According to r2SCAN, Ba2MgIr4Si4 [Cmcm, orthorhombic] has a number of electrons in occupied 5p states per Ba atom of 6.0, an EF-referenced center of mass of the occupied Ba 5p partial DOS of -13.10 eV, a number of electrons in occupied 5d states per Ir atom of 8.2, an EF-referenced center of mass of the occupied Ir 5d partial DOS of -3.03 eV, a number of electrons in occupied 3p states per Si atom of 3.0 and an EF-referenced center of mass of the occupied Si 3p partial DOS of -3.52 eV.
At the r²SCAN+rVV10 level, Ca8Sb5As [I-4] shows a number of electrons in occupied 5s states per Sb atom of 1.8, an EF-referenced center of mass of the occupied Sb 5s partial DOS of -8.29 eV, a number of electrons in occupied 5p states per Sb atom of 4.7, an EF-referenced center of mass of the occupied Sb 5p partial DOS of -1.34 eV, a number of electrons in occupied 4s states per As atom of 1.8 and an EF-referenced center of mass of the occupied As 4s partial DOS of -9.49 eV.
According to r2SCAN, Y3Ru2Hg [P4/mmm, tetragonal] has a number of electrons in occupied 4d states per Y atom of 2.1, an EF-referenced center of mass of the occupied Y 4d partial DOS of -1.87 eV, a number of electrons in occupied 4d states per Ru atom of 7.5, an EF-referenced center of mass of the occupied Ru 4d partial DOS of -1.64 eV, a number of electrons in occupied 5d states per Hg atom of 9.9 and an EF-referenced center of mass of the occupied Hg 5d partial DOS of -7.85 eV.
At the r2SCAN level, AgCdAsO4 [Fdd2] shows a number of electrons in occupied 4d states per Ag atom of 9.9, an occupied Ag 4d band center relative to the valence band maximum of -1.58 eV, a number of electrons in occupied 4d states per Cd atom of 9.9, an occupied Cd 4d band center relative to the valence band maximum of -7.17 eV, a number of electrons in occupied 4s states per As atom of 0.5 and an occupied As 4s band center relative to the valence band maximum of -9.41 eV.
At the r2SCAN level, Ca2ZrTaN4 [P2/m, monoclinic] shows a number of electrons in occupied 4d states per Zr atom of 2.2, an EF-referenced center of mass of the occupied Zr 4d partial DOS of -4.62 eV, a number of electrons in occupied 5d states per Ta atom of 2.9, an EF-referenced center of mass of the occupied Ta 5d partial DOS of -4.88 eV, a number of electrons in occupied 2p states per N atom of 4.4 and an EF-referenced center of mass of the occupied N 2p partial DOS of -4.31 eV.
According to r2SCAN, CaRh6Sb4 [P-6m2, hexagonal] has a number of electrons in occupied 4d states per Rh atom of 8.5, an EF-referenced center of mass of the occupied Rh 4d partial DOS of -2.63 eV, a number of electrons in occupied 5s states per Sb atom of 1.5, an EF-referenced center of mass of the occupied Sb 5s partial DOS of -10.53 eV, a number of electrons in occupied 5p states per Sb atom of 3.3 and an EF-referenced center of mass of the occupied Sb 5p partial DOS of -4.41 eV.
At the r2SCAN level, Ba6AgIn3 [P21/m, monoclinic] shows a number of electrons in occupied 5p states per Ba atom of 6.0, an EF-referenced center of mass of the occupied Ba 5p partial DOS of -14.48 eV, a number of electrons in occupied 4d states per Ag atom of 9.9, an EF-referenced center of mass of the occupied Ag 4d partial DOS of -4.85 eV, a number of electrons in occupied 5s states per In atom of 1.6 and an EF-referenced center of mass of the occupied In 5s partial DOS of -5.02 eV.
At the r²SCAN+rVV10 level, CsLi3Sn4Br12 [Im-3, cubic] shows a number of electrons in occupied 5p states per Cs atom of 6.0, an occupied Cs 5p band center relative to the valence band maximum of -8.63 eV, a number of electrons in occupied 5s states per Sn atom of 1.9, an occupied Sn 5s band center relative to the valence band maximum of -5.90 eV, a number of electrons in occupied 5p states per Sn atom of 1.5 and a number of electrons in occupied 4p states per Br atom of 5.5.
At the r²SCAN+rVV10 level, RbGaCl3 [P21/c, monoclinic] shows a number of electrons in occupied 4p states per Rb atom of 6.0, an occupied Rb 4p band center relative to the valence band maximum of -9.39 eV, a number of electrons in occupied 4s states per Ga atom of 1.0, an occupied Ga 4s band center relative to the valence band maximum of -6.30 eV, a number of electrons in occupied 4p states per Ga atom of 1.6 and a number of electrons in occupied 3p states per Cl atom of 5.5.
According to r2SCAN, La5Rh2In2 [Cmce, orthorhombic] has a number of electrons in occupied 5s states per In atom of 1.3, an EF-referenced center of mass of the occupied In 5s partial DOS of -5.25 eV, a number of electrons in occupied 5p states per In atom of 2.0 and an EF-referenced center of mass of the occupied In 5p partial DOS of -1.20 eV.
At the r²SCAN+rVV10 level, magnesium formate dihydrate [P21/c, monoclinic] shows a number of electrons in occupied 1s states per H atom of 0.5, an occupied H 1s band center relative to the valence band maximum of -5.69 eV, a number of electrons in occupied 2p states per C atom of 2.0, an occupied C 2p band center relative to the valence band maximum of -5.46 eV, a number of electrons in occupied 2p states per O atom of 4.9 and an occupied O 2p band center relative to the valence band maximum of -2.90 eV.
At the r2SCAN level, TaNb6Ru [I4/mmm, tetragonal] shows a number of electrons in occupied 5d states per Ta atom of 4.0, an EF-referenced center of mass of the occupied Ta 5d partial DOS of -1.82 eV, a number of electrons in occupied 4d states per Nb atom of 4.2, an EF-referenced center of mass of the occupied Nb 4d partial DOS of -1.88 eV, a number of electrons in occupied 4d states per Ru atom of 7.2 and an EF-referenced center of mass of the occupied Ru 4d partial DOS of -2.68 eV.